Simulation summary

anatase TiO₂, Y–Mg complex (Y_Ti–Mg_Ti); DFT (r2SCAN) (remark: the host may rearrange around Mg_Ti–Y_Ti(0)); complex binding energy (energy released on pairing) for Mg_Ti (q = 0) + Y_Ti (q = 0) → (Mg_Ti-Y_Ti) (q = 0): 0.96 eV
InGaZnO₄ (P2/m, monoclinic), H–Al complex (Hᵢ–Al_Zn), ordered alloy; DFT (r2SCAN); complex binding energy (energy released on pairing) for Al_Zn (q = +1) + Hᵢ (q = +1) → (Al_Zn-Hᵢ) (q = +2): -0.54 eV
4H-SiC, O–As complex (O_C–As_Si); hybrid DFT (HSE06); complex binding energy (energy released on pairing) for Fermi energy at the valence band edge: -1.65 eV; complex binding energy (energy released on pairing) for Fermi energy at mid-gap: 0.78 eV; complex binding energy (energy released on pairing) for Fermi energy at the conduction band edge: 2.09 eV; complex binding energy (energy released on pairing) for neutral pair from neutral constituents: 2.09 eV
rhombohedral LaAlO₃ (R3̄c, rhombohedral), vacancy–Si complex (V_O–Si_Al); DFT (r2SCAN); complex binding energy (energy released on pairing) for Si_Al (q = +1) + V_O (q = +2) → (Si_Al-V_O) (q = +3): -0.08 eV; complex binding energy (energy released on pairing) for Si_Al (q = +1) + V_O (q = +1) → (Si_Al-V_O) (q = +2): -0.04 eV; complex binding energy (energy released on pairing) for Si_Al (q = +1) + V_O (q = 0) → (Si_Al-V_O) (q = +1): 0.20 eV
beta-Si₃N₄ (P6₃/m, hexagonal), H–B complex (Hᵢ–B_Si); DFT (r2SCAN); complex binding energy (energy released on pairing) for B_Si (q = -1) + Hᵢ (q = +1) → (B_Si-Hᵢ) (q = 0): 1.22 eV; complex binding energy (energy released on pairing) for B_Si (q = -1) + Hᵢ (q = -1) → (B_Si-Hᵢ) (q = -2): -0.26 eV
α-quartz SiO₂, vacancy–As complex (V_Si–As_Si); DFT (r2SCAN) (remark: As_Si–v_Si(-1) has rearranged away from the named sites; the host may rearrange around As_Si–v_Si(-1); the host may rearrange around v_Si(-2)); complex binding energy (energy released on pairing) for As_Si (q = +1) + V_Si (q = -2) → (As_Si-V_Si) (q = -1): 3.63 eV
ordered Hf₀.₅Zr₀.₅O₂ (Pc, monoclinic), vacancy–W complex (V_Hf–W_Hf), ordered alloy; hybrid DFT (HSE06) (remark: W_Hf–v_Hf(-5) may not be converged; W_Hf–v_Hf can rearrange into a lower defect; v_Hf can rearrange into a lower defect; a level of W_Hf–v_Hf may be missing); complex binding energy (energy released on pairing) for W_Hf (q = -1) + V_Hf (q = -4) → (W_Hf-V_Hf) (q = -5): -0.34 eV
monoclinic ZrO2 (P21/c), F on O's site next to Sr on Zr's site; hybrid DFT (HSE06); complex binding energy (energy released on pairing) for F_O (q = +1) + Sr_Zr (q = -2) → (F_O-Sr_Zr) (q = -1): 0.86 eV